Computed values

- ordered InSe₀.₇₅S₀.₂₅ in P3m1, P3m1 order with 0% unlike pairs: PET-MAD-S 1.6+D3(BJ) (machine-learned potential) volume 28 Å³/atom
- CdMoO₆Se, 2D form, +3% biaxial strain in its plane: HSE06@PBE electron affinity 4.8 eV
- CsInCl2 in Cmcm, on the lattice of CsAgCl2: HSE06 calculated smallest direct gap 2.093 eV
- NiAgSe2S2 in P2/m: PBEsol density of states within about 0.2 eV of the Fermi level 0.533 states/eV per atom
- ordered W₀.₅Mo₀.₅S₀.₇₅Se₁.₂₅ in Pm, -1.2% biaxial strain in the (001) plane: GFN1-xTB (tight binding) volume 18 Å³/atom
- H₄Mg₃O₅ in P3̄m1: MACE-MPA-0+D3(BJ) (machine-learned potential) bulk modulus 75 GPa
- Ge2SiN4 in Pm: PBEsol lattice constant a 7.904 Å, lattice constant b 3.023 Å, lattice constant c 7.909 Å, density 4.653 g/cm³, mean distance to the nearest neighbour 1.785 Å, β of the conventional cell 120.0 °
- ordered Hf₀.₅Ti₀.₅O₂ in P4̄m2, on the lattice of HfZrO4: PBE+U lowest optical phonon at the zone centre (negative if imaginary) -154.1 cm⁻¹
- CoRu in P3m1, +1% biaxial strain in the (0001) plane: MACE-MPA-0 (machine-learned potential) energy relative to the unstrained cell 4.003 meV/atom, mean in-plane stress, positive in tension 5.023 GPa
- CdHg₅Te₆ in C2: PET-OMat-S (machine-learned potential) lowest optical phonon at the zone centre (negative if imaginary) 20.25 cm⁻¹
- GaSbSeTe₂ in Imm2: MACE-MPA-0 (machine-learned potential) lowest optical phonon at the zone centre (negative if imaginary) -80.07 cm⁻¹
- Ca₂FeO₆Ta in P4/mmm: LAK (remark: doubtful) largest spin moment on one atom 4.131 μB
- NbO₆PbSr₂ in P4/mmm: MACE-MPA-0 (machine-learned potential) lowest optical phonon at the zone centre (negative if imaginary) -208.6 cm⁻¹
- tetragonal BaO₃Ti in P4mm, on the lattice of PbTiO3: GLLB-SC (remark: doubtful) hole mass (harmonic mean over directions) 1.282 m_e
- SiTi in Cmmm, at 2.5 GPa: PBE volume 14 Å³/atom
- palmierite-type O₈Sr₃V₂: PBE+U largest spin moment on one atom 0.000 μB